DFT results

[transition-state theory on RPBE//r2SCAN+rVV10] amorphous Si2N2O with NH2, OH and NH surface densities of 1.7, 3.4 and 3.4 nm⁻², respectively, etch step (*NH)(*O)SiF2 + HF(g) → (*O)SiF3···*NH2 (HF adding across the Si-N back bond; once the site has reacted with 1 HF), reaction at the Si initially bound to F, F, O and N at 1.58, 1.60, 1.62 and 1.68 Å, respectively, 1.18 nm² slab cell (remark: r2SCAN+rVV10 missed its lab check on barriers; a higher saddle may lie on the way; its edge-sharing tetrahedra may be unusually reactive; one patch of a glass that a learned potential made; one site of one small amorphous model; the surface is metastable, as it has a lower form): log10 reaction rate (s⁻¹ per free site, from gas, 1 Torr, 250 °C) = -6.2, log10 reaction rate (s⁻¹ per free site, from gas, 1 Torr, 600 °C) = -2.9, common logarithm of the rate coefficient in s⁻¹ for crossing the barrier from the adsorbed state at 25 °C = -9.3, common logarithm of the rate coefficient in s⁻¹ for crossing the barrier from the adsorbed state at 250 °C = -0.3, common logarithm of the rate coefficient in s⁻¹ for crossing the barrier from the adsorbed state at 600 °C = 4.5